* antipolar o-ZrO$_{2}$ (Pbca) with 6.25% La cation substitution compensated by 1.56% vacancies on the O sublattice, epitaxially strained to the (111) plane of the polar phase at -1% biaxial strain, in its own lowest-energy orientation, single Zr$_{30}$La$_{2}$O$_{63}$ SQS: r²SCAN (remark: not checked against measurements) shortest edge of the pseudocubic cell 5.058 Å, middle edge of the pseudocubic cell 5.121 Å, longest edge of the pseudocubic cell 5.284 Å
* antipolar o-ZrO$_{2}$ (Pbca) with 6.25% of cation sites occupied by Y and 6.25% by V, cell and ions relaxed to zero stress, single Zr$_{28}$Y$_{2}$V$_{2}$O$_{64}$ SQS cell: r²SCAN (remark: not checked against measurements) shortest edge of the pseudocubic cell 5.041 Å, middle edge of the pseudocubic cell 5.099 Å, longest edge of the pseudocubic cell 5.261 Å
* antipolar o-HfO$_{2}$ (Pbca) with 6.25% of cation sites occupied by Al and 6.25% by V, cell and ions relaxed to zero stress, single Hf$_{28}$Al$_{2}$V$_{2}$O$_{64}$ SQS cell: r2SCAN+rVV10 (remark: not checked against measurements) shortest edge of the pseudocubic cell 4.942 Å, middle edge of the pseudocubic cell 5.019 Å, longest edge of the pseudocubic cell 5.174 Å
* Gd-doped polar orthorhombic Hf$_{0.5}$Zr$_{0.5}$O$_{2}$ (Pca2₁) with Gd on 12.5% of cation sites and charge-compensating vacancies on 3.12% of O sites, epitaxially strained to the (001) plane of the polar phase at -2% biaxial strain, in its own lowest-energy orientation, single Hf$_{14}$Zr$_{14}$Gd$_{4}$O$_{62}$ SQS: r²SCAN (remark: not checked against measurements) shortest edge of the pseudocubic cell 4.996 Å, middle edge of the pseudocubic cell 5.179 Å, longest edge of the pseudocubic cell 5.324 Å